First-principles data

According to DFT (r2SCAN), an In atom (neighbours O at 2.15, 2.18, 2.18, 2.26 and 2.30 Å; H at 1.89 Å; nearest metal Ga at 3.02 Å; 1.89 Å from the defect) at interstitial H (charge -1; as H on metal; nearest metals In at 1.9 Å, In at 1.9 Å, Ga at 2.8 Å, Ga at 2.8 Å and Zn at 3.2 Å) in a-InGaZnO4 (remark: not checked against measurements; a learned potential made the glass; usually not the lowest form at this charge; includes a lasting rearrangement of the glass; without the cell's charged background, about 0.2 eV higher per unit of positive charge; with the core hole its sign may differ) has an initial-state In 1s core-level shift (CLS) from the mean In binding energy in the defect-free film of 0.22 eV and an initial-state ΔBE(In 1s) vs. the same atom without the defect of -0.17 eV.